Calculated properties

compound & space group & method & remark & enthalpy of formation [eV per atom] \\
\hline
BaSrCd2Cr4O16 & P-4m2 & HSE06 hybrid DFT & - & -1.73 \\
Ag₁₀Zn₂AsP & I4/mmm & r2SCAN meta-GGA & - & 0.09 \\
cesium manganese bromide Cs₂MnBr₆ & Fm3̄m & BLYP & doubtful: it includes the strain energy of another functional's geometry & -1.45 \\
lanthanum titanium oxide La₄Ti₃O₁₂ & R3̄ & r2SCAN meta-GGA & - & -3.71 \\
calcium magnesium copper selenide Ca₃MgCuSe₅ & Imm2 & PET-MAD-S 1.6 (machine-learned potential) & - & -1.58 \\
Cs2PtF4Cl2 & I4/mmm & r2SCAN meta-GGA & - & -2.09 \\
intermetallic Ti₆RuCu₅ & Cmm2 & r2SCAN meta-GGA & - & -0.17 \\
intermetallic Nb₂WMo₆ & C2/m & HSE06 hybrid DFT & doubtful: it includes the strain energy of another functional's geometry & -0.07 \\